Compound, Symmetry, Method, Calculated band gap [eV]
Al3Ga2NP4, P1, r²SCAN+D4, 1.9